First-principles data

## Ta₃B₂ [P4/mbm], (201)-oriented surface
PBEsol results
workfunction: 4.52 eV

## Ba2Gd2O5 [P4mm]
r2SCAN results
enthalpy of formation: -3.21 eV per atom

## Lu₂MgTe₄ [Fd3̄m]
HSE06 results
calculated direct gap E_g^dir: 1.36 eV
bandgap calculated with spin–orbit coupling (SOC): 1.03 eV

## TbHfN₂ [R3̄m]
r2SCAN results
enthalpy of formation: -1.98 eV per atom

## SrIn [Fdd2], (010)-oriented surface
r2SCAN results
remark: on (010), O next to Sr, H to In and Sr
activation barrier E_a for H₂O(ads) dissociation calculated with the r2SCAN functional: 0.20 eV
E_FS(H₂O dissociation, adjacent fragments, r²SCAN): -2.01 eV
H₂O dissociation TS energy (r2SCAN): -0.653 eV

## pyrochlore thallium iridate
r2SCAN results
maximum magnetic moment on an individual atom: 0.45 μB
magnetic polarization J: 0.17 T
magnitude of the spin polarization at the Fermi level: 97 %
energy advantage of parallel spin alignment over the best alternative arrangement: 7 meV per magnetic atom

## β-gallium(III) selenide [Cc], S in an interstitial position
r2SCAN results
binding energy of a single interstitial S atom: -1.32 eV
relaxation volume Ω_rel of an interstitial sulfur atom: 29.8 Å³
M_tot(host cell + one S atom) − M_tot(host cell): 0.00 μB

## SrTiV₂O₈ [C2/m]
r2SCAN results
enthalpy of formation: -2.97 eV per atom

## Y₃Sc₂Ge₃ [P6₃/mcm], (112̄2)-oriented surface
r2SCAN results
workfunction: 3.46 eV

## strontium magnesium tantalate (Sr₃MgTa₂O₉) [P3̄m1]
r2SCAN results
density: 6.84 g cm⁻³
ΔE vs. competing phases: 10 meV atom⁻¹
E_coh per atom: 6.55 eV per atom

## Cr₄Re [I4/m], (001)-oriented surface
r2SCAN results
workfunction: 3.99 eV

## Zn4Ta2O9 [P-3c1]
r2SCAN results
density: 7.77 g cm⁻³
ΔE vs. competing phases: 31 meV atom⁻¹
E_coh per atom: 5.46 eV per atom